Q: What does scalar-relativistic r2SCAN give for an isolated neutral As–Pb atom pair (lowest state identified, atoms colliding head-on, vs. initial relative kinetic energy) (remark: not checked against measurements; lacks spin-orbit coupling, which matters here)?
A: The r_min(E = 1 eV) is 1.928 angstrom, the r_min(E = 3 eV) is 1.843 angstrom, the r_min(E = 10 eV) is 1.670 angstrom, the r_min(E = 30 eV) is 1.450 angstrom and the r_min(E = 100 eV) is 1.181 angstrom.

Q: What does r2SCAN+rVV10 give for a gain peak (mostly the Ge-H stretch of GeH bonded to four Ge) in the infrared difference spectrum (after less before, reacting groups only, field normal to the surface, 20 cm-1 line width) of the step GeH3* → GeH* + H2(g) (at two bonded surface atoms (Ge-GeH3 and Ge-H)) on Ge(110) surface with all other sites capped by H (1.4 nm² supercell) (remark: not checked against measurements; this method's intensities are noisy on Si and Ge, and weak ones by twofold or more; the product may have lower forms)?
A: The height-matched single-line IR intensity gained per simulation cell is 2.1 km/mol.

Q: What does rev-vdW-DF2//r2SCAN+rVV10 give for the reaction [C5H7O2]* + HfI4 → I* + [C5H7O2]HfI3* at a full inhibitor layer of acetylacetone (enol) (bound by Hacac → C5H7O2* + ½ H2; 2.7 per nm²) on clean tungsten (110) surface (1.48 nm² surface unit cell) (remark: not checked against measurements)?
A: The energy of the transition state with respect to the separated reactants is 1.08 eV, the Ea from the adsorbed state is 1.55 eV and the final-state energy with products adsorbed, relative to reactants at infinite separation is -0.15 eV.

Q: What does r2SCAN with half a core hole give for an O atom (neighbours Zn at 1.94 Å (which has 4 O), In at 2.16 Å (6 O), In at 2.20 Å (5 O)) in amorphous phase of In-Ga-Zn-O with 5:1:6 cation stoichiometry (non-defective cell, melt-quench realization 1, spectrum broadened by 1 eV, photon energies calibrated using the experimental ZnO peak) (remark: not checked against measurements; a learned potential made the glass)?
A: The O K-edge absorption cross section at the 1st of 4 peaks is 1.12 Mb, the absolute height of the 2nd of 4 peaks in the oxygen K-edge absorption spectrum is 0.69 Mb, the O K-edge XANES peak cross-section (peak 3 of 4) is 0.79 Mb and the σ_peak (O K-edge, peak 4 of 4) is 0.56 Mb.

Q: What does r2SCAN+rVV10 give for polar orthorhombic (space group No. 29) Hf₀.₅Zr₀.₅O₂ co-substituted with Gd (6.25% of cation sites) and Ce (3.12% of cation sites) plus compensating O-site vacancies (1.56% of O sites) (fully relaxed, one Zr₁₅Hf₁₄Gd₂CeO₆₃ SQS, uniform switching through the tetragonal P4_2/nmc structure) (remark: this method missed its lab check; real films switch at far lower fields)?
A: The intrinsic Ec from the steepest slope of the path (forward) is 10.0 MV/cm and the intrinsic coercive field from max. dE/dP along the path, backward switching is 6.1 MV/cm.

Q: What does DFT (PBEsol) give for O-deficient orthorhombic Pca2_1 Hf₀.₅Zr₀.₅O₂ with uncompensated vacancies on 3.12% of the O sites (stress-free, Hf₁₆Zr₁₆O₆₂ SQS supercell, one configuration) (remark: not checked against measurements)?
A: The unit-cell dimension a is 5.238 angstrom, the unit-cell dimension along the b axis is 5.036 angstrom and the unit-cell parameter c is 5.037 angstrom.

Q: What does DFT (r2SCAN) give for an extra Li atom in silicon-rich hydrogenated amorphous silicon nitride (SiN:H) with 13% H (charge +1, mean over cells) (remark: the glass is a bond-switching model)?
A: The transition-state total magnetic moment for migration is 0 μB, the NN distance of Li (migration transition state, TS) is 1.84 angstrom and the strain energy of the glass at the transition state of migration is 0.67 eV.

Task: estimate the r2SCAN+rVV10 result for a shorted Hf₀.₅Zr₀.₅O₂-based FeCAP (Pca21 phase, (001) orientation) with CoSi₂(001) electrodes terminated by silicon (8 cation planes thick, ordered alloy, fluorite-type CoSi2 strained to fit the film, abrupt single-domain model, polarization counted from cubic fluorite, with 1 O removed for each outermost cation at its top interface, polarized away from the top interface, planes counted from the interface that the polarization points away from) (remark: not checked against measurements; the electrode is strained by up to 5.1%).
Answer: local density of states at the Fermi energy in cation plane 7 0.0040 per eV per cation and local density of states at the Fermi energy in cation plane 8 0.14 per eV per cation

Task: estimate the ωB97M-V//ωB97X-D3(BJ) result for the fragmentation of gaseous SiH(NH₂)₃⁺ to Si(NH₂)₃⁺ and a neutral H atom (remark: not checked against measurements).
Answer: dissociation energy D_0 0.56 eV

Task: estimate the ωB97X-D3(BJ) result for gaseous IO2 (name: iodine dioxide).
Answer: ω_1 (harmonic, 3 modes in ascending order) 289 1/cm, ω_2 (harmonic, 3 modes in ascending order) 869 1/cm and ω_3 (harmonic, 3 modes in ascending order) 889 1/cm

Task: estimate the DFT (r2SCAN) result for an O atom (bonded to 2 In and 1 Ga; 2.77 Å from the defect) at an O vacancy holding one H (charge +1; as H on metal; the missing O was bonded to 1 In and 2 Ga; nearest metals Ga at 1.8 Å, In at 1.9 Å, Ga at 2.2 Å, Ga at 3.6 Å and Ga at 3.7 Å) in amorphous phase of In-Ga-Zn-O with 1:2:1 cation stoichiometry (remark: not checked against measurements; a learned potential made the glass; includes a lasting rearrangement of the glass; without the cell's charged background, about 0.2 eV higher per unit of positive charge; with the core hole its sign may differ).
Answer: initial-state chemical shift of the O 1s binding energy from its mean in the defect-free film -0.47 eV and ΔEB(O 1s, initial state) with respect to the same site in the defect-free cell -0.14 eV

Task: estimate the DFT (r2SCAN) result for a missing silicon atom near the interface of pseudomorphic Si₀.₇₅Ge₀.₂₅ on Si(001) (in Si₀.₇₅Ge₀.₂₅, 2.1 Å from interface 1, bonded to 4 Si atoms) (remark: one site in one model; shallow levels aren't counted; a nearby site is lower; a lower state of another sort isn't counted).
Answer: stable charge state at the VBM of Si₀.₇₅Ge₀.₂₅ 0.00 e and q (EF at Si₀.₇₅Ge₀.₂₅ CBM) -2 e

Task: estimate the ωB97M-V//ωB97X-D3(BJ) result for the dissociation of gaseous Cu(NH₂)₂⁻ into Cu(NH₂)⁻ and NH₂ (remark: not checked against measurements; the double hybrid and the other functionals disagree).
Answer: dissociation energy D_0 3.75 eV

Q: What does DFT (r2SCAN) give for an ordered alloy with C on 1 of 8 Al sites in AlN (P63mc) (wurtzite structure, neutral Al7CN8 cell of symmetry P3m1, in tension along [0001], other stresses relaxed) (remark: run without spin, though a magnetic state lies lower at the highest stress; past the peak, where the crystal may have given way)?
A: The ε_trans along [21̄1̄0] at ε_axial = +8.8% is -1.6 %.

Q: What does r2SCAN+rVV10 give for a surface Si atom (bonded to 4 N; 2.7 Å below the surface's top heavy atom; one of 9 alike) of β-Si3N4(0001) with 6.0 F and 6.0 NH per nm²?
A: The minimum bond distance r_min(Si–N) is 1.71 angstrom and the longest Si–N bond length is 1.74 angstrom.

Q: What does r2SCAN + a Boltzmann size-effect model give for YNi₄Si (Cmmm, No. 65) (top surface (010), transport along [001], monocrystalline, completely diffuse boundary scattering, cell chosen with a < b) (remark: not checked against measurements; its bulk resistivity comes from a calculation that missed its lab check)?
A: The ρ(295 K) of a square wire, w = h = 5 nm is 34.5 micro-ohm cm, the ρ(295 K) of a square wire, w = h = 10 nm is 24.6 micro-ohm cm and the ρ(295 K) of a square wire, w = h = 20 nm is 19.6 micro-ohm cm.

Task: estimate the LC-ωPBE-D3(BJ)/SMD//B3LYP-D4 with no outer waters and a literature proton hydration energy result for the aqueous half-reaction [Co(HO2)(H2O2)(O2)(H2O)3] + e⁻ ⇌ [Co(HO2)3(H2O)3]⁻ (ligand, in any protonation state: peroxide) (remark: the same calculation in ωB97M-V/SMD missed its lab check; the method's mean absolute error on like measurements is 0.44 V; a ligand is largely a radical, so the oxidation state is only formal).
Answer: standard reduction potential vs. SHE 0.01 V

Task: estimate the rev-vdW-DF2 result for a cluster of 3 In atoms on the 2×1-reconstructed Si(100) surface with one H adsorbed on each dimer atom (most stable structure located, not reacted with the substrate) (remark: the same calculation in r2SCAN+rVV10 missed its lab check; rests on an intact structure that is metastable against reacting with the surface; the flat form isn't level).
Answer: cluster binding energy per atom vs. separated adatoms on the surface (positive = bound) 0.33 eV, detachment energy of one atom to an isolated adatom 0.53 eV and mean adsorption energy per atom relative to free atoms (positive = exothermic) 1.43 eV

Task: estimate the HSE06 on r2SCAN geometries result for a Zn atom (bonded to 4 O; 2.82 Å from the defect) at interstitial H (charge -1; as H on metal; nearest metals Ga at 1.6 Å, In at 2.7 Å, Zn at 2.8 Å, In at 3.1 Å and Ga at 3.5 Å) in amorphous phase of In-Ga-Zn-O with 2:2:1 cation stoichiometry (remark: such values missed their lab check; a learned potential made the glass; usually not the lowest form at this charge; includes a lasting rearrangement of the glass).
Answer: ⁶⁷Zn quadrupole coupling constant (C_Q) 16.7 MHz

Q: What does HISS give for the point defect Wᵢ in wurtzite gallium(III) nitride (P6₃mc, No. 186) (total magnetization (μB): 1 for q = +3, 2 for q = +2, metastable minimum for q = +2) (remark: such values missed their lab check)?
A: The emission FWHM at 0 K for electron capture in charge state +3 is 0.33 eV and the PL FWHM (0 K, hole capture, initial charge +2) is 0.37 eV.

Task: estimate the r2SCAN on PBEsol geometries result for randomly distributed O interstitials in CoSi₂ (cobalt disilicide) (Fm3̄m, No. 225) (defect-to-lattice-site ratio 2.9:100).
Answer: density of states at the Fermi level 0.28 states/(eV atom)

Q: What does DFT (r2SCAN) give for an O atom (bonded to 3 In; 3.37 Å from the defect) at an O vacancy holding one H (charge +1; as H on metal; the missing O was bonded to 3 In; nearest metals In at 2.0 Å, In at 2.2 Å, In at 2.3 Å, Ga at 3.2 Å and Zn at 3.6 Å) in amorphous InGaZnO4 of low density (4.75 g/cm³) (remark: not checked against measurements; a learned potential made the glass; without the cell's charged background, about 0.2 eV higher per unit of positive charge; with the core hole its sign may differ)?
A: The initial-state chemical shift of the O 1s binding energy from its mean in the defect-free film is 0.15 eV and the ΔEB(O 1s, initial state) with respect to the same site in the defect-free cell is 0.28 eV.

Task: estimate the CCSD(T)//PBE0-D3(BJ) result for the gas-phase reaction InF3(PH3) → InF3 + PH3.
Answer: bond-breaking enthalpy at 298 K 82.3 kJ mol⁻¹

Q: What does rev-vdW-DF2//r2SCAN+rVV10 give for borazine adsorbed on α-cristobalite SiO2(101) with 4.9 single silanols per nm² (molecular adsorption, coverage 0.61 nm⁻²) (remark: the same calculation in r2SCAN+rVV10 missed its lab check)?
A: The adsorption energy (negative if bound) is -0.49 eV.

Q: What does r2SCAN+rVV10 give for the reaction C4H12NSi* + H2 → C4H13NSi + H* at a full inhibitor layer of bis(dimethylamino)dimethylsilane (bound by SiMe2(NMe2)2 + H* → SiC4H12N* + C2H7N; 3.1 per nm²) on amorphous Ta2O5 with 4.7 OH per nm² (1.27 nm² cell) (remark: this method missed its lab check on layers' densities and losses; one patch of a glass that a learned potential made; the slab has a lower form)?
A: The ΔE_rxn (separated reactants → separated products) is 1.45 eV.

Task: estimate the ωB97M-V//ωB97X-D3(BJ) result for the gas-phase dissociative electron attachment e⁻ + iPrNH2 → NHiPr⁻ + H (parent molecule: isopropylamine) (remark: not checked against measurements).
Answer: thermodynamic threshold (T = 0 K) 3.54 eV

Task: estimate the r2SCAN with HSE06 band edges result for the point defect Mo_Al in ordered Ga₀.₂₅Al₀.₇₅P (P4̄3m, No. 215) (ordered compound, μi set to the pure elements) (remark: not checked against measurements).
Answer: defect formation energy with EF halfway between the VBM and CBM 2.79 eV and preferred defect charge q with the electron chemical potential at mid-gap 1 e

Q: What does RPBE//rev-vdW-DF2 give for the decomposition of surface-bound CH₃C(CH)O to surface-bound CH₃C(C)O and hydrogen adatom on Ru(101̄5)?
A: The activation barrier relative to the adsorbed reactant is 0.13 eV.

Q: What does RPBE ΔSCF on r2SCAN+rVV10 geometries give for a surface Mo atom (bonded to 10 Mo, and to Co of the adsorbate; 0.1 Å above the adsorbate-free surface's top heavy atom; one of 3 alike) beside the adsorbed product of the step Co(C5H5)(CO)* → Co(C5H5)* + CO* (earlier: CoCp(CO)2 dissociates at its bond to CO) on adsorbate-free Mo(110) (adsorbed at an areal density of 0.89/nm²) (remark: its lab check passed, but had no case like this; the product may have lower forms)?
A: The Mo 3d5/2 XPS peak position on a Fermi-referenced binding-energy scale calibrated with one measured line is 227.81 eV and the binding energy offset of the molybdenum 3d5/2 photoemission peak from the substrate's own peak is -0.08 eV.

Q: What does r2SCAN+rVV10//rev-vdW-DF2 give for AlCl4 adsorbed on Al-terminated Al3Ti(110) (remark: the same calculation in rev-vdW-DF2 missed its lab check; some starts fell apart, so it may be short-lived)?
A: The E_f [reference phases: Al(s), HCl(g), H₂(g)] is -6.38 eV.

Q: What does r2SCAN+rVV10//rev-vdW-DF2 give for the reaction Ti(NH2)CpCl2* → TiCpCl2* + NH2* on N/Ti-terminated TiN(100) (remark: this method puts whole depositions too far uphill)?
A: The reaction energy at infinite separation of the adsorbed species is 0.41 eV.

Task: estimate the optB86b-vdW on r2SCAN geometries result for the point defect Mn_Ti in TiC (titanium monocarbide) (Fm3̄m, No. 225) (remark: not checked against measurements).
Answer: solution energy of Mn relative to bulk Mn and bulk Ti 2.58 eV